DFT results

r2SCAN+rVV10 run on AlN(10-10) with adsorbed NH2 (one per top Al) and H (one per top N), reaction N-AlEt2* + NH3 → N-AlEt(NH2)* + C2H6 (co-reactant's ligand exchange; following N-H* + AlEt3 → N-AlEt2* + C2H6; the grafted Al is bonded to one N and one NH2 of the surface), cell cross-section 0.93 nm² parallel to the surface finished: H-C distance at the transition state (a bond that the reaction forms) = 1.54 Å, Al-N distance at the transition state (a bond that the reaction forms) = 1.94 Å, N-H distance at the transition state (a bond that the reaction breaks) = 1.20 Å, Al-C distance at the transition state (a bond that the reaction breaks) = 2.39 Å, lower bound on the transition state's imaginary frequency = 1097 cm-1
r2SCAN+rVV10 run on Si(100)-(2×1), with one OH and one H on each dimer, and every OH on the same side of the row, reaction O-H* + MgCp2 → O-Mg(C5H5)* + CpH (first ligand exchange), 1.18 nm² cell finished: H-C distance at the transition state (a bond that the reaction forms) = 1.36 Å, Mg-O distance at the transition state (a bond that the reaction forms) = 2.03 Å, O-H distance at the transition state (a bond that the reaction breaks) = 1.28 Å, Mg-C distance at the transition state (a bond that the reaction breaks, shortest of 5) = 2.59 Å, Mg-C distance at the transition state (a bond that the reaction breaks, longest of 5) = 3.52 Å, lower bound on the transition state's imaginary frequency = 1054 cm-1
r2SCAN+rVV10 run on model native oxide of Cu: Cu2O(100), bridging OH coverage 5.6 per nm², reaction O-H* + Ru(chd)(CO)3 → O-Ru(CO)3(chd·H)* (Ru(chd)(CO)3 = tricarbonyl(1,3-cyclohexadiene)ruthenium), cell footprint 1.43 nm² finished: H-C distance at the transition state (a bond that the reaction forms) = 1.23 Å, Ru-O distance at the transition state (a bond that the reaction forms) = 2.79 Å, O-H distance at the transition state (a bond that the reaction breaks) = 1.48 Å, lower bound on the transition state's imaginary frequency = 422 cm-1
r2SCAN+rVV10 run on a-Ta2O5 with 4.7 OH/nm², reaction O-H* + AlMe3 → O-AlMe2* + CH4 (first ligand exchange), cell cross-section 1.27 nm² parallel to the surface (remark: one patch of a glass that a learned potential made) finished: H-C distance at the transition state (a bond that the reaction forms) = 1.46 Å, Al-O distance at the transition state (a bond that the reaction forms) = 1.84 Å, O-H distance at the transition state (a bond that the reaction breaks) = 1.17 Å, Al-C distance at the transition state (a bond that the reaction breaks) = 2.14 Å, lower bound on the transition state's imaginary frequency = 796 cm-1
r2SCAN+rVV10 run on a-HfO2 (6.7 OH/nm²), reaction C5H13O2Si* + H* → C3H8 + C2H6O2Si* at a full inhibitor layer of trimethoxy(propyl)silane (bound by Si(nPr)(OMe)3 + H* → SiC5H13O2* + CH4O; 2.5 per nm²), cell footprint 1.19 nm² (remark: one patch of a glass that a learned potential made) finished: H-C distance at the transition state (a bond that the reaction forms) = 1.14 Å, Si-C distance at the transition state (a bond that the reaction breaks) = 2.34 Å, O-H distance at the transition state (a bond that the reaction breaks) = 1.85 Å, lower bound on the transition state's imaginary frequency = 63 cm-1
r2SCAN+rVV10 run on amorphous Si3N4 with 4.3 NH2 and 4.3 NH per 100 Å² of surface, reaction N-H* + RuCpEt(CO)2 → N-RuEt(CO)2* + CpH (RuCpEt(CO)2 = dicarbonyl(cyclopentadienyl)(ethyl)ruthenium), cell footprint 1.16 nm² (remark: one patch of a glass that a learned potential made; the slab has a lower form) finished: H-C distance at the transition state (a bond that the reaction forms) = 1.33 Å, Ru-N distance at the transition state (a bond that the reaction forms) = 2.18 Å, N-H distance at the transition state (a bond that the reaction breaks) = 1.45 Å, lower bound on the transition state's imaginary frequency = 1154 cm-1
r2SCAN+rVV10 run on amorphous TiO2 with 4.1 OH per nm², reaction O-H* + Hf(MeCp)2Me2 → O-Hf(MeCp)2Me* + CH4 (Hf(MeCp)2Me2 = dimethylbis(methylcyclopentadienyl)hafnium), 1.46 nm² cell (remark: one patch of a glass that a learned potential made) finished: H-C distance at the transition state (a bond that the reaction forms) = 1.35 Å, Hf-O distance at the transition state (a bond that the reaction forms) = 3.21 Å, O-H distance at the transition state (a bond that the reaction breaks) = 1.26 Å, Hf-C distance at the transition state (a bond that the reaction breaks) = 2.38 Å, lower bound on the transition state's imaginary frequency = 1018 cm-1, zero-point correction to the transition-state energy (relative to the separated reactants) = -0.01 eV
r2SCAN+rVV10 run on methylated a-SiO2 slab modeling SiOCH, bearing 2.8 Si-CH3 groups and 1.4 OH groups per nm², reaction O-H* + Hf(MeCp)2Me(OMe) → O-Hf(MeCp)2(OMe)* + CH4 (Hf(MeCp)2Me(OMe) = methoxo(methyl)bis(methylcyclopentadienyl)hafnium), cell footprint 1.45 nm² (remark: one patch of a glass that a learned potential made; the slab may have a lower form) finished: H-C distance at the transition state (a bond that the reaction forms) = 1.49 Å, Hf-O distance at the transition state (a bond that the reaction forms) = 2.50 Å, O-H distance at the transition state (a bond that the reaction breaks) = 1.12 Å, Hf-C distance at the transition state (a bond that the reaction breaks) = 2.43 Å, lower bound on the transition state's imaginary frequency = 534 cm-1
r2SCAN+rVV10 run on otherwise clean mixed-dimer InP(001)-(2×4) surface, reaction H2(g) + CH3* → H* + CH4(g) (exchange with a surface group; the molecule's H atom bonds to the surface group's C atom, and the rest of the molecule stays on the surface) at a surface In atom, next to an H-covered P atom, in-plane cell area 2.77 nm² finished: H-C distance at the transition state (a bond that the reaction forms) = 1.50 Å, H-H distance at the transition state (a bond that the reaction breaks) = 1.06 Å, In-C distance at the transition state (a bond that the reaction breaks) = 2.44 Å, lower bound on the transition state's imaginary frequency = 1548 cm-1
r2SCAN+rVV10 run on 4H-SiC(0001) with all other sites capped by H, reaction H(g) + CH3* → CH4(g) (abstraction by a radical) at a surface Si atom, next to an H-covered Si atom, in-plane cell area 0.98 nm² finished: H-C distance at the transition state (a bond that the reaction forms) = 1.49 Å, Si-C distance at the transition state (a bond that the reaction breaks) = 2.17 Å, lower bound on the transition state's imaginary frequency = 1263 cm-1